DFT results

According to PBEsol+DMFT at 600 K with a fixed double counting, Ti17CrAl6 (Amm2) (double counting: fixed, bands: pbesol, kelvin: 600) has a magnetic-ion character at the poorer band edge in DMFT, set to 0 if gapless or if a wide band determines the gap of 0.00 %. At the PET-MAD, harmonic, on a structure that the potential relaxed and DFT didn't level, Sc2S5 (Imm2) shows a minimum optical mode frequency at Γ from a machine-learning force field (MLFF, imaginary modes negative) of 59 cm-1, a maximum phonon frequency at Γ from a machine-learned interatomic potential (no NAC) of 416 cm-1, a minimum phonon frequency over cell-doubling q-points with a machine-learned interatomic potential (negative values denote imaginary frequencies) of 20 cm-1, a largest imaginary phonon frequency from a machine-learning potential (given as negative, 0 if none) of 0 cm-1, a maximum phonon frequency (machine-learning potential) of 424 cm-1 and an average phonon frequency from a machine-learning interatomic potential of 222 cm-1. According to GW (G₀W₀@r2SCAN), Al7O2F17 (C2, no. 5) (start: r²SCAN) has a calculated band gap E_g of 10.8 eV. According to PBEsol+DMFT at 600 K with a fixed double counting, paramagnetic, MnTi (Pm-3m, no. 221) (double counting: fixed, bands: pbesol, kelvin: 600) has a paramagnetic DMFT band gap of 0.0 eV, a m*/m_band (DMFT) of 1.55, a DMFT Sommerfeld coefficient per mole of formula units of 10.9 mJ/(mol K²), a long-time μ_loc (DMFT) of 0.64 μB and a DMFT local moment μ_loc (instantaneous) of 2.07 μB. According to r2SCAN+rVV10, Nb2OTe2 (P21/m, no. 11) has an E_form of -1.2 eV/atom. According to r²SCAN, Co4Fe4VTi3Si4 (Fm-3m, no. 225) (remark: the magnetic order is undecided) has a magnetic moment per atom of 0.0 μ_B/atom. At the r²SCAN level, calcite-type sodium nitrate shows an E_form of -1.0 eV/atom. Measurements on NaNO3 (R-3c) find a formation enthalpy of -467.85 kJ/mol (298 K). According to r2SCAN+rVV10, Sn(OH)Br (P21/m) has a mean atomic volume of 20 Å³/atom. According to r²SCAN, Hg2Li4O3 (C2/m, no. 12) has a shear elastic modulus of 17 GPa and a Young's modulus E of 46 GPa. At the r²SCAN level, ZrTiCu2Al2 (I-42d) shows a mean atomic volume of 17 Å³/atom. According to r²SCAN, In2Mn3Cr3 (P4/mmm, no. 123) has a magnetic moment per atom of 0.0 μ_B/atom. At the r²SCAN level, o-zirconium(IV) nitride shows an E_form of -1.8 eV/atom. At the HSE level, CuMn2P3O12 (P-1, no. 2) shows a largest local moment of 3.25 μB, a saturation magnetisation μ_0M_s of 0.00 T and a min(E_non-FM) − E_FM of -3 meV per magnetic atom. According to r2SCAN+U, RuAgLaO4 (P1, no. 1) has a calculated band gap E_g of 0.0 eV. According to r²SCAN, Hf2Au2O5 (P21/c, no. 14) has a magnetic moment per atom of 0.0 μ_B/atom. According to r²SCAN, barium titanium sulfide (0 1 1) (Pnma, no. 62) has a surface formation energy of 0.3 J/m^2.